{"compound": "Ti2NiCaO6", "space_group": "R3", "method": "r2SCAN+U", "ferromagnetic stabilization energy relative to the lowest competing magnetic order [meV per magnetic atom]": -2}